DFT results

[r2SCAN+rVV10] Ba2Cu2NiS4 (Fddd): ΔEf = -1.01 eV atom⁻¹
[r2SCAN] VCo4Be5 (P4/mmm): average volume per atom = 9.0 Å³/atom
[r2SCAN+rVV10] monoclinic K2ReBr6 (P21/c): largest atomic magnetic moment = 1.98 Bohr magnetons, Js = 0.00 T, energy advantage of parallel spin alignment over the best alternative arrangement = -13 meV per magnetic atom
[r2SCAN+rVV10] AlCrF7Tl (Pc): largest atomic magnetic moment = 2.34 Bohr magnetons, Js = 0.00 T, energy advantage of parallel spin alignment over the best alternative arrangement = -4 meV per magnetic atom
[r2SCAN] Ca7Au3 (P63mc): ΔEf = -0.59 eV atom⁻¹
[r2SCAN+rVV10] NaAlTe2 (I4/mcm): ΔEf = -0.81 eV atom⁻¹
[HSE06] CuHfRbTe3 (P21/m): computed minimum direct band gap = 0.64 eV
[r2SCAN+rVV10] Bi3Cu3O8Tl4 (P1): ΔEf = -0.81 eV atom⁻¹
[PBE] MnO4Rb3 (P21/m): average volume per atom = 20.9 Å³/atom
[r2SCAN+rVV10] Br2Pt2Se (C2/c): magnetic moment per atom = 0.00 Bohr magnetons per atom
[r2SCAN] B4IrPtV4 (Pmmm), no spin: computed electronic band gap = 0.00 eV
[r2SCAN] GdPd6Pt (Fm-3m): ΔEf = -0.46 eV atom⁻¹